DFT results

According to PBEsol, Mo4V2TiZrN8 [C2/m] has a longitudinal wave velocity of the polycrystalline aggregate of 8.881 km s⁻¹, a polycrystalline transverse sound velocity of 5.189 km s⁻¹ and a Debye temperature from elastic constants of 804.3 K.